Computed values

We ran r²SCAN on NiAs-type IrSn (for T = 300 K) and found that its frequency below which phonons contribute 50% of κL is 57 cm⁻¹ and its frequency below which phonons contribute 90% of κL is 109 cm⁻¹.
We ran r²SCAN on cubic AgBa₂O₆Ta (Fm-3m, #225) (for T = 300 K) and found that its frequency below which phonons contribute 50% of κL is 75 cm⁻¹ and its frequency below which phonons contribute 90% of κL is 217 cm⁻¹.
We ran r²SCAN on wurtz-kesterite CoLi₂S₄Sn (for T = 300 K) and found that its frequency below which phonons contribute 50% of κL is 42 cm⁻¹ and its frequency below which phonons contribute 90% of κL is 101 cm⁻¹.
When trigonal Br₆Na₃Sc (P-31c, #163) (for T = 300 K) is calculated with r²SCAN+rVV10, the frequency below which phonons contribute 50% of κL is 22 cm⁻¹ and the frequency below which phonons contribute 90% of κL is 100 cm⁻¹.